DFT results

vdW-DF run on rutile VO2, vanadium-site Lu, sublattice concentration 1/8 finished: density of states within about 0.4 eV of the Fermi level = 0.434 states/eV per atom, spin polarisation near the Fermi level = 86.82 %, net spin moment of the cell = 6 μB, largest spin moment on one atom = 1.020 μB
DFT (PBEsol) run on LaNi2Zn5, film with its surfaces parallel to the (010) planes, slab thickness of about 7 Å, indexed in the ordered cell, Zn atoms nearest the surface replaced with Hg (remark: doubtful) finished: density of states within about 0.2 eV of the Fermi level = 0.596 states/eV per atom
r2SCAN meta-GGA run on SrCd6Zn4 (P-6m2) finished: bulk modulus = 58 GPa
DFT (PBEsol) run on K3Ta2FeO9 (P-3m1, No. 164), neutral Ta vacancy defect, periodic cell with 30 atoms (remark: doubtful: the cell isn't fully relaxed) finished: density of states within about 0.4 eV of the Fermi level = 0.379 states/eV per atom, spin polarisation near the Fermi level = -55.99 %, net spin moment of the cell = 11 μB, largest spin moment on one atom = 2.084 μB
r2SCAN meta-GGA run on Pb2Sn3HgTe6 (P-1, No. 2), Pb-site Ga, sublattice concentration 1/6 finished: lattice constant a = 4.473 Å, lattice constant b = 8.908 Å, lattice constant c = 10.14 Å, mean distance from the doped site to its 6 nearest neighbours = 3.116 Å, change in volume per atom = -1.537 %
HSE06 hybrid DFT run on Sr2Pd (I4/mmm, No. 139), Pd-site Au, sublattice concentration 1/9 (remark: doubtful: it includes the strain energy of another functional's geometry) finished: substitution energy = -0.03 eV
r2SCAN meta-GGA run on Hf3Zr3MnSn2 (P-62m, No. 189), Sn-site As, 16.7% As-doped finished: lattice constant a = 7.788 Å, lattice constant c = 3.569 Å, mean distance from the doped site to its 9 nearest neighbours = 2.909 Å, change in volume per atom = -1.551 %
HSE06 hybrid DFT run on SrIrGaO6 (P312), (11-20) surface, 5.1 Å film (remark: doubtful: this k-mesh is coarse for a metal) finished: ionization potential = 7.03 eV
DFT-LDA run on TaNbRu3Co3 (P-4m2, No. 115) (remark: doubtful: it includes the strain energy of another functional's geometry) finished: energy of formation = -0.20 eV per atom
DFT (PBEsol) run on MgScZrIr (F-43m, No. 216) finished: volume = 18.3 Å³ per atom
HSE06 hybrid DFT run on Cs3H2F (Immm, No. 71) finished: energy of formation = -1.02 eV per atom
HSE06 hybrid DFT run on ordered Ta0.5Nb2.5VC2 (Pm, No. 6), neutral Ta antisite on the Nb site (site 1 of 5), 24-atom cell, μ_i = μ_i(pure element) (remark: doubtful: it includes the strain energy of another functional's geometry) finished: defect formation energy = -0.18 eV